Computed values

DD-RSH-CAM gives Ag replacing Ga (AgGa) in ordered Ga0.875Al0.125As in F-43m, #216 (ordered alloy, 24g Wyckoff site, 4-fold As coordination, average bond length 2.46 Å) (remark: this charge state isn't settled) a distance from the Ag atom to its nearest neighbour, As (charge +1) of 2.50 Å and a displacement of the Ag atom from the lattice site (charge +1) of 0.02 Å.
DD-RSH-CAM predicts that Ag replacing Al (AgAl) in ordered AlSb0.5As0.5 in P-4m2, #115 (alloy with ordered site occupancies) has a distance from the Ag atom to its nearest neighbour, As (charge 0) of 2.57 Å, a displacement of the Ag atom from the lattice site (charge 0) of 0.14 Å, a distance from the Ag atom to its nearest neighbour, As (charge -1) of 2.57 Å, a displacement of the Ag atom from the lattice site (charge -1) of 0.14 Å, a distance from the Ag atom to its nearest neighbour, As (charge -2) of 2.57 Å and a displacement of the Ag atom from the lattice site (charge -2) of 0.15 Å.